Formula & Case & Method & Remark & Binding energy offset of the hafnium 4f7/2 photoemission peak from the substrate's own peak [eV] & Initial-state part of BE(Hf 4f7/2) − BE(substrate Hf 4f7/2) [eV] & Hf 4f7/2 core-level shift from the substrate line (final-state part only) [eV] \\
\hline
bare monoclinic-phase HfO$_2$ (001) substrate & surface Hf atom (bonded to 5 O, and to O of the adsorbate; 0.8 Å below the adsorbate-free surface's top heavy atom; one of 2 alike) beside intact adsorbed O3, coverage 0.95 per nm² & r2SCAN ΔSCF on r2SCAN+rVV10 geometries & its lab check passed, but had no case like this; the surface is metastable, as it has a lower form; at best metastable, as a reacted form is lower; a bond of the surface opens; less sure for a transition metal in a compound & 0.00 & -0.15 & 0.15 \\